Calculations on Hf5O2 [C2/c] with r²SCAN yield a modulus of elasticity in shear of 96 GPa and a modulus of elasticity in tension of 241 GPa.
With r2SCAN+rVV10, we obtain for tapiolite FeTa2O6 an E_f of -2.78 eV atom⁻¹.
With BEEF-vdW, we obtain for Sc2NiGe6 [C2/m] an E_f of -0.41 eV atom⁻¹.
With r²SCAN, we obtain for Zr2Ti3N6 [Cmmm] an E_f of -1.72 eV atom⁻¹.
With r²SCAN, we obtain for KO2 [Immm] an area-weighted mean surface energy from the Wulff construction of 0.17 J/m², a dominant facet family's share of the equilibrium crystal shape (ECS) area of 64 %, a Wulff shape flatness of 1.05, an elongation of the Wulff shape of 1.1 and a 5 nm particle formation energy of -0.920 eV atom⁻¹.
Calculations on MnFeAl4 [P4/mmm] (non-spin-polarized) with r²SCAN yield a ρ_calc of 4.77 g/cc, a crystal binding energy relative to isolated atoms of 3.87 eV atom⁻¹ and a total density of states (TDOS) at EF of 1.206 per eV per atom.
Calculations on Ba2Mg2Pd3Ag12(10-11) surface [R-3m] with RPBE yield an energy of oxygen adsorption with the revised Perdew–Burke–Ernzerhof (RPBE) functional of -0.34 eV, an energy of adsorption of CO (GGA-RPBE) of -0.94 eV and an E_ads(O) − E_ads(CO) (RPBE) of 0.60 eV.
Calculations on DyTm3O6 [Ia-3] with r²SCAN yield a mean atomic volume of 14.2 Å^3/atom.
With r²SCAN, we obtain for B6Sb [R-3m] a magnetic moment of 0.00 μ_B/atom.
With r2SCAN+rVV10, we obtain for Sr2PtO3 [Imm2] a ρ_calc of 7.64 g/cc, an energy relative to competing phases of 70 meV/atom and a crystal binding energy relative to isolated atoms of 5.36 eV atom⁻¹.
With r²SCAN, we obtain for Ca6Si3O11(OH)2 [P-1] an Eb (hydrogenic donor) of 129.82 meV, an effective Bohr radius of a hydrogenic donor of 6.1 angstrom and a static dielectric constant for point-charge screening of 9.6.
Calculations on MgVO3 [Cmcm] with r2SCAN+U yield an E_f of -2.75 eV atom⁻¹.
With r2SCAN+rVV10, we obtain for K2Na4Sr12O15 [I4/mmm] an E_f of -2.54 eV atom⁻¹.
With r²SCAN, we obtain for the (101) surface of Ba16Ga6O [C2] a work function φ of 2.14 eV.
Calculations on C49 HfGe2 with isotropic Eliashberg theory in r2SCAN yield a r2SCAN superconducting transition temperature from isotropic Eliashberg theory of 0.0 K. Experimentally, it has a superconducting temperature of 2.2 K.
Calculations on Cs2K2MgIn2As4 [Pccm] with r2SCAN+rVV10 yield an area-weighted mean surface energy from the Wulff construction of 0.22 J/m², a dominant facet family's share of the equilibrium crystal shape (ECS) area of 48 %, a Wulff shape flatness of 1.17, an elongation of the Wulff shape of 3.01 and a 5 nm particle formation energy of -0.583 eV atom⁻¹.
Calculations on ScSbO3 [R-3] with the RPA on parting layers (on PBEsol's orbitals, with r2SCAN+rVV10's spacing and relaxation) yield an exfoliation energy in the random phase approximation of 9.6 meV/Å².
Calculations on VSbO5 [C2/c] with r²SCAN yield an E_f of -1.98 eV atom⁻¹.
With HSE06, we obtain for Cs3InI4 [Im-3m] a theoretical electronic band gap of 3.30 eV.
Calculations on TlCaPb2SnV3O12 [P-1] with HSE06 yield a theoretical electronic band gap of 3.84 eV.
With r²SCAN, we obtain for Ni3Pt2Ga10 [P4/mbm] a modulus of elasticity in shear of 56 GPa and a modulus of elasticity in tension of 147 GPa.
Calculations on Ag8CdIn7Te8S7At [P1] with HSEsol yield a mean atomic volume of 28.9 Å^3/atom.
With r2SCAN+rVV10, we obtain for KC4Bi2Se [P2/m] a total density of states (TDOS) at EF of 0.09 per eV per atom.
Calculations on CuScTi4O10 [C2/m] with r2SCAN+U yield a mean atomic volume of 12.4 Å^3/atom.